Simulation summary

r2SCAN with spin–orbit coupling gives C₁₀H₈O₆Pb (C2/c, No. 15) a bandgap (r2SCAN, SOC included) of 4.24 eV.
r2SCAN with spin–orbit coupling predicts that BaBiF₇ (Pa-3, No. 205) has a bandgap (r2SCAN, SOC included) of 2.88 eV.
r2SCAN with spin–orbit coupling gives CrFO₄Tl (C2/m, No. 12) a bandgap (r2SCAN, SOC included) of 2.23 eV.
r2SCAN with spin–orbit coupling gives AuLaSe₂ (Pbcm, No. 57) a bandgap (r2SCAN, SOC included) of 1.32 eV.
r2SCAN with spin–orbit coupling predicts that C10H6CdN12 (I41/amd) has a bandgap (r2SCAN, SOC included) of 3.54 eV.
r2SCAN with spin–orbit coupling predicts that C₁₉H₁₂O₂S (P-1, No. 2) has a bandgap (r2SCAN, SOC included) of 1.43 eV.
r2SCAN with spin–orbit coupling predicts that Cu₃NbS₂Te₂ (Cmm2, No. 35) has a bandgap (r2SCAN, SOC included) of 1.13 eV.
r2SCAN with spin–orbit coupling gives H₈K₈Pd₃ (C2/m, No. 12) a bandgap (r2SCAN, SOC included) of 0.99 eV.